Si-H bond oxidation by H₂O₂ in water (SiGe cluster model SiH(GeH₃)F-H), 3 more waters included explicitly, 1 mol dm⁻³ etchant, oxidation proceeds stepwise
functional: ωB97M-V/SMD//B3LYP-D4
remark: this method missed its lab check
relative Gibbs energy of the pre-reactive complex (25 °C, separated reactants as zero): 22.5 kJ mol⁻¹
free energy of the adduct intermediate relative to the isolated reactants at 25 °C: 40.0 kJ mol⁻¹
relative free energy ΔG of transition state 2 (H–O formation with rupture of Si–H and O–O) at 25 °C with the separated reactants taken as zero: 104.2 kJ mol⁻¹
Gibbs energy ΔG of the post-reactive complex relative to the reactants at infinite separation (25 °C): -424.6 kJ mol⁻¹

the aqueous cleavage of the Si-Br bond of SiH2(SiH3)-Br (a cluster model of silicon after a halogen's etch) by acid hydrolysis with H3O⁺, 3 further explicit waters, etchant at 1 mol/L, associative path
functional: DLPNO-CCSD(T)/CBS//B3LYP-D4 plus ωB97M-V/SMD solvation
remark: this method missed its lab check; probably too high, as the hydronium must stay beside the bond
relative Gibbs energy of the pre-reactive complex (25 °C, separated reactants as zero): 39.1 kJ mol⁻¹
free energy of the adduct intermediate relative to the isolated reactants at 25 °C: 57.2 kJ mol⁻¹
ΔG(separated reactants → TS2) for Si–Br bond cleavage with transfer of hydrogen at 25 °C: 67.0 kJ mol⁻¹
Gibbs energy ΔG of the post-reactive complex relative to the reactants at infinite separation (25 °C): 56.8 kJ mol⁻¹

HF₂⁻-induced Si–O scission of Si(NH₂)₂(OH)-OSiH₃ (SiON cluster model) in water, 3 added explicit waters, c(etchant) = 1 mol/L, along the associative path
functional: PBE0-D3(BJ)/SMD//B3LYP-D4
remark: this method missed its lab check
relative Gibbs energy of the pre-reactive complex (25 °C, separated reactants as zero): 12.0 kJ mol⁻¹
first transition-state free energy referenced to the reactants at infinite separation (silicon–fluorine bond formation, 25 °C): 38.3 kJ mol⁻¹
Gibbs free energy at 25 °C of adduct intermediate Int1 referenced to the infinitely separated reactants: -27.2 kJ mol⁻¹
Gibbs free energy of TS2 (Si–O bond formation) relative to the separated reactants at 25 °C: 47.9 kJ mol⁻¹
ΔG(separated reactants → adduct Int2) at 25 °C: 29.9 kJ mol⁻¹
free energy at 25 °C of the third activated complex (2 hydrogen transfers) with the separated reactants taken as zero: 28.3 kJ mol⁻¹

Ga–O bond cleavage in the gallium silicate cluster model [Ga(OH)₃–OSi(OH)₃]⁻ by aqueous HF, explicit solvation by 3 further H2O, 1 mol dm⁻³ etchant, mechanism in which the metal first coordinates the new ligand
functional: PBE0-D3(BJ)/SMD//B3LYP-D4
remark: this method missed its lab check; includes the metal's uptake of water; the metal may hold too few waters; forms with a further bridge, which can be much lower, were left out
relative Gibbs energy of the pre-reactive complex (25 °C, separated reactants as zero): -13.0 kJ mol⁻¹
first transition-state free energy referenced to the reactants at infinite separation (gallium–fluorine bond formation, 25 °C): 18.4 kJ mol⁻¹
ΔG for forming the first intermediate, with the bond unbroken and a new non-water ligand on the metal, from the separate reactants at 25 °C: -27.3 kJ mol⁻¹
free energy of the second transition state (2 hydrogen transfers) with respect to the isolated reactants at 25 °C: 28.8 kJ mol⁻¹
free energy of intermediate 2, with the bond unbroken and a new non-aqua ligand on the metal centre, relative to the isolated reactants at 25 °C: 5.6 kJ mol⁻¹
Gibbs energy ΔG of the post-reactive complex relative to the reactants at infinite separation (25 °C): -14.3 kJ mol⁻¹

OH⁻ attack on Si(SiH₃)₃–F (molecular model of silicon after a halogen etch) in water with rupture of the Si–F bond, 3 added explicit waters, c(etchant) = 1 mol/L, along the associative path
functional: ωB97M-V/SMD//B3LYP-D4
remark: this method missed its lab check
relative Gibbs energy of the pre-reactive complex (25 °C, separated reactants as zero): 19.3 kJ mol⁻¹
free energy of the adduct intermediate relative to the isolated reactants at 25 °C: -17.2 kJ mol⁻¹
Gibbs free energy of TS2 (Si–F bond cleavage) relative to the separated reactants at 25 °C: -8.1 kJ mol⁻¹
Gibbs energy ΔG of the post-reactive complex relative to the reactants at infinite separation (25 °C): -34.6 kJ mol⁻¹

Si(NHSiH₃)₂(NH₂)-NH₂ + H₃PO₄ reaction in water (Si–N bond breaking, silicon nitride cluster model), 3 added explicit waters, c(etchant) = 1 mol/L, along the associative path
functional: ωB97M-V/SMD//B3LYP-D4
remark: this method missed its lab check
relative Gibbs energy of the pre-reactive complex (25 °C, separated reactants as zero): -1.1 kJ mol⁻¹
relative Gibbs energy of TS1 (Si-O bond forming and H transfer, 25 °C, separated reactants taken as zero): 17.2 kJ mol⁻¹
free energy of the adduct intermediate relative to the isolated reactants at 25 °C: -46.4 kJ mol⁻¹
Gibbs free energy of TS2 (Si–N bond cleavage) relative to the separated reactants at 25 °C: -33.9 kJ mol⁻¹
Gibbs energy ΔG of the post-reactive complex relative to the reactants at infinite separation (25 °C): -110.5 kJ mol⁻¹

the aqueous cleavage of the Hf-O bond of Hf(OH)3-OHf(OH)3 (a cluster model of HfO2) by NH3, 3 further explicit waters, etchant at 1 mol/L, a path on which the metal first binds the new group
functional: r2SCAN-D4/SMD//B3LYP-D4
remark: this method missed its lab check; includes the metal's uptake of water; the metal may hold too few waters; forms with a further bridge, which can be much lower, were left out
relative Gibbs energy of the pre-reactive complex (25 °C, separated reactants as zero): -74.7 kJ mol⁻¹
first transition-state free energy referenced to the reactants at infinite separation (hafnium–nitrogen bond formation, 25 °C): -54.5 kJ mol⁻¹
G_rel of the intermediate after coordination of a new non-water ligand to the metal and before bond cleavage (25 °C, reference: separated reactants): -106.1 kJ mol⁻¹
Gibbs free energy of TS2 (Hf–O bond cleavage) relative to the separated reactants at 25 °C: -44.0 kJ mol⁻¹
Gibbs energy ΔG of the post-reactive complex relative to the reactants at infinite separation (25 °C): -55.6 kJ mol⁻¹

aqueous cleavage of the Si-O bond of Si((CH2)3NH2)(OH)2-OSiH3 (a cluster model of a low-k film or a silane's monolayer) by HF2⁻, 3 added explicit waters, c(etchant) = 1 mol/L, along the associative path
functional: LC-ωPBE-D3(BJ)/SMD//B3LYP-D4
remark: this method missed its lab check
relative Gibbs energy of the pre-reactive complex (25 °C, separated reactants as zero): -4.3 kJ mol⁻¹
first transition-state free energy referenced to the reactants at infinite separation (silicon–fluorine bond formation, 25 °C): 34.1 kJ mol⁻¹
free energy of the adduct intermediate relative to the isolated reactants at 25 °C: 20.7 kJ mol⁻¹
Gibbs free energy of TS2 (Si–O bond cleavage) relative to the separated reactants at 25 °C: 50.7 kJ mol⁻¹
Gibbs energy ΔG of the post-reactive complex relative to the reactants at infinite separation (25 °C): 16.6 kJ mol⁻¹

the aqueous cleavage of the Si-Si bond of Si(SiH3)F2-SiH3 (a cluster model of silicon) by F⁻ with NH4⁺, 3 further explicit waters, etchant at 1 mol/L, its parts already together, associative path
functional: r2SCAN-D4/SMD//B3LYP-D4
remark: this method missed its lab check
relative Gibbs energy of the pre-reactive complex (25 °C, separated reactants as zero): 23.3 kJ mol⁻¹
Gibbs free energy at 25 °C of adduct intermediate Int1 referenced to the infinitely separated reactants: -9.7 kJ mol⁻¹
Gibbs energy of the second transition state relative to the separated reactants (Si-O forms and Si-Si breaks, 25 °C): 53.4 kJ/mol
Gibbs free energy change at 25 °C from the separated reactants to the second intermediate, with the bond broken and a new group bonded to the central atom: 38.1 kJ mol⁻¹
Gibbs energy ΔG of the post-reactive complex relative to the reactants at infinite separation (25 °C): -122.3 kJ mol⁻¹

the aqueous cleavage of the Si-Si bond of SiH2(OH)-SiH2CH3 (a cluster model of carbon-doped silicon) by OH⁻, 3 further explicit waters, etchant at 1 mol/L, associative path
functional: LC-ωPBE-D3(BJ)/SMD//B3LYP-D4
remark: this method missed its lab check
relative Gibbs energy of the pre-reactive complex (25 °C, separated reactants as zero): -6.5 kJ mol⁻¹
first transition-state free energy referenced to the reactants at infinite separation (silicon–oxygen bond formation, 25 °C): 51.1 kJ mol⁻¹
free energy of the adduct intermediate relative to the isolated reactants at 25 °C: 22.8 kJ mol⁻¹
free-energy change at 25 °C on going from the separated reactants to the second transition state (in which Si–Si breaks and H is transferred): 70.5 kJ mol⁻¹
Gibbs energy ΔG of the post-reactive complex relative to the reactants at infinite separation (25 °C): -100.3 kJ mol⁻¹

Ge-Sn bond breaking by OH⁻(aq) in GeSn modeled as a GeH₃-SnH₃ cluster, reactants plus 3 explicit H2O, etchant conc. 1 M, direct non-adduct route
functional: r2SCAN-D4/SMD//B3LYP-D4
remark: this method missed its lab check
relative Gibbs energy of the pre-reactive complex (25 °C, separated reactants as zero): 30.2 kJ mol⁻¹
TS1 Gibbs energy minus the sum of the isolated reactant Gibbs energies (Ge-O formation, Ge-Sn scission, T = 25 °C): 67.5 kJ mol⁻¹
intermediate free energy referenced to the free reactants (bond broken, entering group bonded to the centre, 25 °C): 50.8 kJ mol⁻¹
G(TS2) − G(separated reactants) for H transfer at 25 °C: 88.9 kJ mol⁻¹
Gibbs energy ΔG of the post-reactive complex relative to the reactants at infinite separation (25 °C): 44.1 kJ mol⁻¹

HF₂⁻-induced Si–O scission of Si(NHSiH₃)₂(OH)-OSiH₃ (SiON cluster model) in water, 3 added explicit waters, c(etchant) = 1 mol/L, along the associative path
functional: LC-ωPBE-D3(BJ)/SMD//B3LYP-D4
remark: this method missed its lab check
relative Gibbs energy of the pre-reactive complex (25 °C, separated reactants as zero): 24.3 kJ mol⁻¹
first transition-state free energy referenced to the reactants at infinite separation (silicon–fluorine bond formation, 25 °C): 49.5 kJ mol⁻¹
free energy of the adduct intermediate relative to the isolated reactants at 25 °C: 34.0 kJ mol⁻¹
ΔG(separated reactants → TS2) for Si–O bond cleavage with transfer of hydrogen at 25 °C: 56.5 kJ mol⁻¹
Gibbs energy ΔG of the post-reactive complex relative to the reactants at infinite separation (25 °C): 16.2 kJ mol⁻¹

the aqueous cleavage of the Si-O bond of Si(OSiH3)2Cl-OSiH3 (a cluster model of SiO2) by HF, 3 further explicit waters, etchant at 1 mol/L, associative path
functional: r2SCAN-D4/SMD//B3LYP-D4
remark: this method missed its lab check
relative Gibbs energy of the pre-reactive complex (25 °C, separated reactants as zero): 31.5 kJ mol⁻¹
Gibbs energy change at 25 °C on going from the separated reactants to transition state 1 (Si-F formation accompanied by 2 H transfers): 49.4 kJ mol⁻¹
Gibbs free energy at 25 °C of adduct intermediate Int1 referenced to the infinitely separated reactants: 27.3 kJ mol⁻¹
G(TS2) − G(separated reactants) for H transfer at 25 °C: 41.1 kJ mol⁻¹
Gibbs free energy of TS3 (Si-O bond cleavage) relative to the separated reactants at 25 °C: 53.7 kJ mol⁻¹
Gibbs energy ΔG of the post-reactive complex relative to the reactants at infinite separation (25 °C): 37.5 kJ mol⁻¹

aqueous cleavage of the Si-C bond of Si(OH)3-CH2SiH3 (a cluster model of SiC or SiCO) by HF with H3O⁺, 3 further explicit waters, etchant at 1 mol/L, its parts already together, dissociative path
functional: r2SCAN-D4/SMD//B3LYP-D4
remark: this method missed its lab check
relative Gibbs energy of the pre-reactive complex (25 °C, separated reactants as zero): 19.8 kJ mol⁻¹
free energy of TS1 (H transfer) relative to isolated reactants at 25 °C: 134.8 kJ mol⁻¹
free energy at 25 °C of the 1st intermediate, before bond scission, taking the separated reactants as zero: 123.5 kJ mol⁻¹
relative Gibbs free energy of intermediate 2 at 25 °C (bond broken and not replaced, separated reactants = 0): 102.4 kJ mol⁻¹
Gibbs energy ΔG of the post-reactive complex relative to the reactants at infinite separation (25 °C): -83.2 kJ mol⁻¹

aqueous cleavage of the Ga-O bond of Ga(OH)2(H2O)-OZn(OH)(H2O)2 (a cluster model of an oxide of In, Ga, Zn or Sn, such as IGZO or ITO) by oxalic acid, explicit solvation by 3 further H2O, 1 mol dm⁻³ etchant, mechanism in which the metal first coordinates the new ligand
functional: PBE0-D3(BJ)/SMD//B3LYP-D4
remark: this method missed its lab check; includes the metal's uptake of water; the metal may hold too few waters; forms with a further bridge, which can be much lower, were left out
relative Gibbs energy of the pre-reactive complex (25 °C, separated reactants as zero): -49.8 kJ mol⁻¹
ΔG for forming the first intermediate, with the bond unbroken and a new non-water ligand on the metal, from the separate reactants at 25 °C: -54.3 kJ mol⁻¹
free energy of intermediate 2, with the bond unbroken and a new non-aqua ligand on the metal centre, relative to the isolated reactants at 25 °C: -71.4 kJ mol⁻¹
third-intermediate free energy relative to infinitely separated reactants (non-water ligand added to the metal, bond still intact, T = 25 °C): -47.5 kJ mol⁻¹
Gibbs energy ΔG of the post-reactive complex relative to the reactants at infinite separation (25 °C): -55.0 kJ mol⁻¹

aqueous cleavage of the Si-O bond of SiF3-OAs(OH)2 (a cluster model of arsenic-doped oxide) by water (helped by H3PO4), 3 added explicit waters, c(etchant) = 1 mol/L, along the associative path
functional: ωB97M-V/C-PCM//B3LYP-D4
remark: this method missed its lab check
relative Gibbs energy of the pre-reactive complex (25 °C, separated reactants as zero): 38.1 kJ mol⁻¹
first transition-state free energy referenced to the reactants at infinite separation (silicon–oxygen bond formation, 25 °C): 25.8 kJ mol⁻¹
Gibbs free energy at 25 °C of adduct intermediate Int1 referenced to the infinitely separated reactants: 15.0 kJ mol⁻¹
G(TS2) − G(separated reactants) for H transfer at 25 °C: 49.3 kJ mol⁻¹
ΔG(separated reactants → adduct Int2) at 25 °C: 16.0 kJ mol⁻¹
Gibbs energy ΔG of transition state 3 (hydrogen transfer step) with respect to infinitely separated reactants at 25 °C: 43.5 kJ mol⁻¹

Sc-O bond breaking by OH⁻(aq) in Sc₂O₃ modeled as a Sc(OH)F(H₂O)-OSc(OH)₂(H₂O) cluster, 3 extra explicit H2O, [etchant] = 1 M, hydrolysis pathway
functional: LC-ωPBE-D3(BJ)/SMD//B3LYP-D4
remark: this method missed its lab check; includes the metal's uptake of water; the metal may hold too few waters; forms with a further bridge, which can be much lower, were left out
relative Gibbs energy of the pre-reactive complex (25 °C, separated reactants as zero): -81.1 kJ mol⁻¹
free energy change from the separate reactants to the Sc-O bond-breaking transition state at 25 °C: -36.8 kJ mol⁻¹
Gibbs energy ΔG of the post-reactive complex relative to the reactants at infinite separation (25 °C): -46.1 kJ mol⁻¹

aqueous Si-Ge scission with F⁻ as the etching species (SiH(OH)₂-GeH₃ cluster for SiGe), 3 added explicit waters, c(etchant) = 1 mol/L, along the associative path
functional: r2SCAN-D4/SMD//B3LYP-D4
remark: this method missed its lab check
relative Gibbs energy of the pre-reactive complex (25 °C, separated reactants as zero): 5.2 kJ mol⁻¹
first transition-state free energy referenced to the reactants at infinite separation (silicon–fluorine bond formation, 25 °C): 36.3 kJ mol⁻¹
Gibbs free energy at 25 °C of adduct intermediate Int1 referenced to the infinitely separated reactants: 28.4 kJ mol⁻¹
Gibbs free energy change at 25 °C from the separated reactants to the second intermediate, with the bond broken and a new group bonded to the central atom: -6.8 kJ mol⁻¹
Gibbs energy ΔG of transition state 3 (hydrogen transfer step) with respect to infinitely separated reactants at 25 °C: -5.3 kJ mol⁻¹
Gibbs energy ΔG of the post-reactive complex relative to the reactants at infinite separation (25 °C): -74.2 kJ mol⁻¹

the aqueous oxidation of the Si-Ge bond of Si(GeH3)3-GeH3 (a cluster model of SiGe) by HO2⁻, 3 further explicit waters, etchant at 1 mol/L, multistep oxidation
functional: LC-ωPBE-D3(BJ)/SMD//B3LYP-D4
remark: this method missed its lab check
relative Gibbs energy of the pre-reactive complex (25 °C, separated reactants as zero): 16.5 kJ mol⁻¹
first transition-state free energy referenced to the reactants at infinite separation (silicon–oxygen bond formation, 25 °C): 49.8 kJ mol⁻¹
free energy of the adduct intermediate relative to the isolated reactants at 25 °C: 38.9 kJ mol⁻¹
relative free energy ΔG of transition state 2 (Ge–O formation with rupture of Si–Ge and O–O) at 25 °C with the separated reactants taken as zero: 103.1 kJ mol⁻¹
Gibbs energy ΔG of the post-reactive complex relative to the reactants at infinite separation (25 °C): -391.4 kJ mol⁻¹

cleavage by aqueous HCl of the Zr–N bond in a Zr(OH)₃-NH₂ cluster modeling the oxidized surface of zirconium nitride, 3 additional explicit water molecules, 1 M preassociated etchant, incoming ligand binds to the metal first
functional: r2SCAN-D4/SMD//B3LYP-D4
remark: this method missed its lab check; includes the metal's uptake of water; the metal may hold too few waters
relative Gibbs energy of the pre-reactive complex (25 °C, separated reactants as zero): -131.4 kJ mol⁻¹
first transition-state free energy referenced to the reactants at infinite separation (zirconium–chlorine bond formation, 25 °C): -94.7 kJ mol⁻¹
G_rel of the intermediate after coordination of a new non-water ligand to the metal and before bond cleavage (25 °C, reference: separated reactants): -128.9 kJ mol⁻¹
Gibbs free energy of TS2 (Zr–N bond cleavage) relative to the separated reactants at 25 °C: -77.7 kJ mol⁻¹
Gibbs energy ΔG of the post-reactive complex relative to the reactants at infinite separation (25 °C): -126.7 kJ mol⁻¹

Si-O bond breaking by OH⁻(aq) in SiO₂ modeled as a Si(OSiH₃)₂(OH)-OSiH₃ cluster, 3 added explicit waters, c(etchant) = 1 mol/L, along the associative path
functional: ωB97M-V/SMD//B3LYP-D4
remark: this method missed its lab check
relative Gibbs energy of the pre-reactive complex (25 °C, separated reactants as zero): -24.0 kJ mol⁻¹
Gibbs energy change at 25 °C on going from the separated reactants to transition state 1 (Si-O formation accompanied by 2 H transfers): 47.8 kJ mol⁻¹
free energy of the adduct intermediate relative to the isolated reactants at 25 °C: -4.4 kJ mol⁻¹
Gibbs free energy of TS2 (Si–O bond cleavage) relative to the separated reactants at 25 °C: 25.4 kJ mol⁻¹
Gibbs energy ΔG of the post-reactive complex relative to the reactants at infinite separation (25 °C): -13.0 kJ mol⁻¹

H₂SO₄-assisted Si(NH₂)₂(OH)-NHSiH₃ + H2O reaction (aqueous Si–N cleavage, silicon nitride cluster model), 1 M pre-complexed etchant, +3 explicit H2O, associative route
functional: r2SCAN-D4/SMD//B3LYP-D4
remark: this method missed its lab check
relative Gibbs energy of the pre-reactive complex (25 °C, separated reactants as zero): -32.2 kJ mol⁻¹
first transition-state free energy referenced to the reactants at infinite separation (silicon–oxygen bond formation, 25 °C): -22.1 kJ mol⁻¹
Gibbs free energy at 25 °C of adduct intermediate Int1 referenced to the infinitely separated reactants: -59.3 kJ mol⁻¹
ΔG(separated reactants → adduct Int2) at 25 °C: -86.4 kJ mol⁻¹
Gibbs energy ΔG of transition state 3 (hydrogen transfer step) with respect to infinitely separated reactants at 25 °C: -70.7 kJ mol⁻¹
Gibbs energy of the third reaction intermediate (adduct) minus the summed Gibbs energies of the individual reactants at 25 °C: -73.3 kJ mol⁻¹

the aqueous cleavage of the Si-N bond of SiF2-NH in the ring SiF2NH(SiH2NH)2 (a cluster model of silicon nitride) by HF2⁻, 3 further explicit waters, etchant at 1 mol/L, associative path
functional: r2SCAN-D4/SMD//B3LYP-D4
remark: this method missed its lab check
relative Gibbs energy of the pre-reactive complex (25 °C, separated reactants as zero): 23.1 kJ mol⁻¹
relative Gibbs energy of TS1 (Si-F bond forming and H transfer, 25 °C, separated reactants taken as zero): 40.6 kJ mol⁻¹
Gibbs free energy at 25 °C of adduct intermediate Int1 referenced to the infinitely separated reactants: 11.2 kJ mol⁻¹
free energy of the Si–O bond-forming/H-transfer transition state TS2 at 25 °C relative to the reactants at infinite separation: 54.5 kJ mol⁻¹
ΔG(separated reactants → adduct Int2) at 25 °C: -9.9 kJ mol⁻¹
relative Gibbs energy of TS3 (Si-N scission and H transfer, 25 °C, separated reactants = 0): 2.3 kJ mol⁻¹

aqueous oxidation of the Si-H bond of Si(OSiH3)(SiH3)2-H (a cluster model of silicon's native oxide) by H2O2, 3 more waters included explicitly, 1 mol dm⁻³ etchant, oxidation proceeds stepwise
functional: LC-ωPBE-D3(BJ)/SMD//B3LYP-D4
remark: this method missed its lab check
relative Gibbs energy of the pre-reactive complex (25 °C, separated reactants as zero): 31.7 kJ mol⁻¹
free energy of the adduct intermediate relative to the isolated reactants at 25 °C: 78.7 kJ mol⁻¹
Gibbs free energy change from the separate reactants to transition state 2 (O–H bond formation, Si–H and O–O bond rupture, H transfer) at 25 °C: 144.4 kJ mol⁻¹
Gibbs energy ΔG of the post-reactive complex relative to the reactants at infinite separation (25 °C): -418.6 kJ mol⁻¹